DFT results

According to TASK, interstitial O near the interface of amorphous HfO2 on amorphous InGa3Zn2O8 (0.3 Å into the amorphous InGa3Zn2O8 from interface 1, bonded to 1 O + 2 Zn at charge +1, bonded to 2 Hf + 2 Zn at charge -2) (remark: one site in one model; the glass itself may hold the carrier; not converged with the cell's size; the same calculation in HSE06 missed its lab check) has a (+1/0) charge transition level above the a-InGa₃Zn₂O₈ VBM of 0.87 eV.